Simulation summary

| compound | system | method | remark | ΔE_rem (minimum over sites found, any ligands supplied by the surface) [eV] |
|---|---|---|---|---|
| AlN(0001) (initially 0.75 ML NH2 + 0.25 ML NH3 filling the Al top sites) with 9.0 F atoms per nm² in place of NH2 | removal of one surface atom as AlF3(g), lateral cell area of 1.00 nm² | HSE06//r2SCAN+rVV10 | not checked against measurements; an upper bound; the polar slab has an unscreened field | 7.01 |
| initially bare W(110), after adsorbing 3.5 O per nm² | removal of one surface atom as WO3(g), 0.85 nm² cell | RPBE//r2SCAN+rVV10 | not checked against measurements; an upper bound | 9.11 |
| bare buckled-dimer Ge(100), p(2×2) cell, following bromine adsorption to 3.1 × 10¹⁴ cm⁻² | removal of one surface atom as GeBr2(g), lateral cell area of 1.28 nm² | RPBE//r2SCAN+rVV10 | not checked against measurements; an upper bound | 2.11 |
| F/NH-terminated β-Si3N4(0001) (6.0 F/nm², 6.0 NH/nm²) after adsorption of 5.3 HF/nm² | removal of one surface atom as SiF4(g), lateral cell area of 1.50 nm² | r2SCAN+rVV10 | not checked against measurements; a rebuilt layer, which a real surface needn't reach; an upper bound | 3.42 |
| HBr adsorbed on clean Si(100)-p(2×2) with tilted dimers, 6.8 molecules nm⁻² | removal of one surface atom as SiBr4(g), lateral cell area of 1.18 nm² | RPBE//r2SCAN+rVV10 | not checked against measurements; a rebuilt layer, which a real surface needn't reach; an upper bound | 1.17 |
| initially bare TiN(100) with 2.8 N per nm² removed and 3 F put in place of each | removal of one surface atom as NF3(g), lateral cell area of 0.71 nm² | RPBE//r2SCAN+rVV10 | not checked against measurements; a rebuilt layer, which a real surface needn't reach; an upper bound | 15.84 |
| initially bare α-quartz SiO2(0001), closed by siloxane bridges, after replacing 7.0 O per nm² by 2 Cl each | removal of one surface atom as SiCl4(g), 1.44 nm² cell | RPBE//r2SCAN+rVV10 | not checked against measurements; a rebuilt layer, which a real surface needn't reach; an upper bound | 2.66 |
| Ir(111), with a quarter layer of O in fcc hollows (2×2), after adsorbing 15.7 Cl per nm² | removal of one surface atom as IrCl3(g), lateral cell area of 1.02 nm² | RPBE//r2SCAN+rVV10 | not checked against measurements; a rebuilt layer, which a real surface needn't reach; an upper bound; r2SCAN+rVV10's magnetism here may be an artefact | 1.32 |
| Pt(111) surface carrying 3.7 adsorbed hydrogen atoms per nm², with no termination before adsorption | removal of one surface atom as PtH(g), lateral cell area of 0.80 nm² | r2SCAN+rVV10 | not checked against measurements; an upper bound; r2SCAN+rVV10's magnetism here may be an artefact | 6.60 |
| Rh(100) surface carrying 27.9 adsorbed oxygen atoms per nm², with no termination before adsorption | removal of one surface atom as RhO2(g), lateral cell area of 1.15 nm² | rev-vdW-DF2//r2SCAN+rVV10 | not checked against measurements; a rebuilt layer, which a real surface needn't reach; an upper bound | 5.98 |
| H-terminated Si0.5Ge0.5(100)-(2×1) (one H per dimer atom) after adsorption of 1.6 O atoms/nm² | removal of one surface atom as GeO(g), lateral cell area of 1.23 nm² | rev-vdW-DF2//r2SCAN+rVV10 | not checked against measurements; a rebuilt layer, which a real surface needn't reach; an upper bound; one random arrangement of the alloy | 4.44 |
| initially uncovered monoclinic-phase HfO2 (-111) facet following adsorption of 10.7 HF per square nanometre | removal of one surface atom as HfF4(g), lateral cell area of 1.31 nm² | r2SCAN+rVV10 | not checked against measurements; a rebuilt layer, which a real surface needn't reach; an upper bound | 2.88 |
| 1.8 HCl per nm² adsorbed on hydroxylated wurtzite ZnO(0001) with 5.6 bridging OH per nm² | removal of one surface atom as H2O(g), lateral cell area of 1.08 nm² | rev-vdW-DF2//r2SCAN+rVV10 | not checked against measurements; a rebuilt layer, which a real surface needn't reach; an upper bound; the polar slab has an unscreened field | 1.23 |
| Cu(111) surface carrying 1.5 adsorbed chlorine atoms per nm², with no termination before adsorption | removal of one surface atom as Cu(g), lateral cell area of 0.66 nm² | r2SCAN+rVV10 | not checked against measurements; an upper bound | 4.85 |
| initially bare RuAl(110), after adsorbing 4.0 Br per nm² | removal of one surface atom as Ru(g), 1.00 nm² cell | RPBE//r2SCAN+rVV10 | not checked against measurements; an upper bound; r2SCAN+rVV10's magnetism here may be an artefact | 6.47 |
| rearranged form of bare C54-TiSi2(001), after adsorbing 7.7 H per nm² | removal of one surface atom as Ti(g), lateral cell area of 1.57 nm² | r2SCAN+rVV10 | not checked against measurements; a rebuilt layer, which a real surface needn't reach; an upper bound | 7.21 |
| clean (10-10) surface of GaN following HCl adsorption to a coverage of 4.1 molecules/nm² | removal of one surface atom as GaCl3(g), lateral cell area of 0.99 nm² | RPBE//r2SCAN+rVV10 | not checked against measurements; an upper bound | 4.64 |
| hydroxylated (111) surface of bixbyite In2O3 with 3.4 bridging OH groups per nm², following adsorption of 1.1 HCl per nm² | removal of one surface atom as H2O(g), lateral cell area of 1.78 nm² | HSE06//r2SCAN+rVV10 | not checked against measurements; a rebuilt layer, which a real surface needn't reach; an upper bound | 0.98 |
| Al(111) surface carrying 21.8 adsorbed fluorine atoms per nm², with no termination before adsorption | removal of one surface atom as AlF3(g), lateral cell area of 0.83 nm² | RPBE//r2SCAN+rVV10 | not checked against measurements; a rebuilt layer, which a real surface needn't reach; an upper bound | 1.79 |
| monolayer MoS2, after adsorbing 11.5 H per nm² | removal of one surface atom as H2S(g), 1.40 nm² cell | r2SCAN+rVV10 | not checked against measurements; a rebuilt layer, which a real surface needn't reach; an upper bound | -0.91 |
| initially bare rutile SnO2(110) surface at HCl coverage of 2.3 nm⁻² | removal of one surface atom as H2O(g), lateral cell area of 1.29 nm² | r2SCAN+rVV10 | not checked against measurements; an upper bound; sensitive to the slab's thickness | 3.83 |
| initially bare NiAl(110), after adsorbing 17.3 Cl per nm² | removal of one surface atom as AlCl3(g), 0.92 nm² cell | RPBE//r2SCAN+rVV10 | not checked against measurements; a rebuilt layer, which a real surface needn't reach; an upper bound; r2SCAN+rVV10's magnetism here may be an artefact | -0.58 |
| Mo(110) surface carrying 10.7 adsorbed sulfur atoms per nm², with no termination before adsorption | removal of one surface atom as Mo(g), lateral cell area of 0.84 nm² | rev-vdW-DF2//r2SCAN+rVV10 | not checked against measurements; an upper bound | 6.62 |
| initially bare m-ZrO2(-111) after substitution of 1.5 O/nm² by 2 F per O removed | removal of one surface atom as ZrF4(g), lateral cell area of 1.33 nm² | r2SCAN+rVV10 | not checked against measurements; an upper bound | 7.96 |
| Ru(0001) surface carrying 7.9 adsorbed nitrogen atoms per nm², with no termination before adsorption | removal of one surface atom as Ru(g), lateral cell area of 0.76 nm² | rev-vdW-DF2//r2SCAN+rVV10 | not checked against measurements; an upper bound | 9.05 |
| initially bare NiSi(010), in the setting Pnma, whose b is the shortest axis, after adsorbing 14.2 Br per nm² | removal of one surface atom as NiBr2(g), 1.13 nm² cell | RPBE//r2SCAN+rVV10 | not checked against measurements; a rebuilt layer, which a real surface needn't reach; an upper bound; the starting surface has a lower form | 1.23 |
| rearranged configuration of a-InGaZnO4 with surface OH after HF adsorption at 5.2 molecules/nm² | removal of one surface atom as InF3(g), lateral cell area of 1.16 nm² | rev-vdW-DF2//r2SCAN+rVV10 | not checked against measurements; a rebuilt layer, which a real surface needn't reach; an upper bound; one patch of a glass that a learned potential made | 3.82 |
| hydroxylated anatase TiO2(001) surface bearing 4.7 terminal OH/nm², after 3.1 OH/nm² were substituted by F | removal of one surface atom as TiF4(g), lateral cell area of 1.28 nm² | rev-vdW-DF2//r2SCAN+rVV10 | not checked against measurements; a rebuilt layer, which a real surface needn't reach; an upper bound | 5.53 |
| initially bare MgO(100) with 11.4 O per nm² removed and 2 F put in place of each | removal of one surface atom as MgF2(g), lateral cell area of 1.41 nm² | HSE06//r2SCAN+rVV10 | not checked against measurements; a rebuilt layer, which a real surface needn't reach; an upper bound; the slab may be too thin | 5.10 |
| initially adsorbate-free β-Ga2O3(010) surface in a rearranged configuration, carrying adsorbed H at 2.9/nm² | removal of one surface atom as H2O(g), lateral cell area of 1.37 nm² | r2SCAN+rVV10 | not checked against measurements; a rebuilt layer, which a real surface needn't reach; an upper bound | 2.69 |
| rearranged hexagonal La2O3(0001) surface, hydroxylated with OH groups, with 5.0 F/nm² substituted one-for-one for OH | removal of one surface atom as LaF3(g), lateral cell area of 1.20 nm² | r2SCAN+rVV10 | not checked against measurements; an upper bound | 6.82 |
| fluorinated α-Al2O3(0001), with 15.3 bridging F per nm², after replacing 2.9 O per nm² by 2 F each | removal of one surface atom as AlF3(g), lateral cell area of 1.37 nm² | RPBE//r2SCAN+rVV10 | not checked against measurements; a rebuilt layer, which a real surface needn't reach; an upper bound | 1.44 |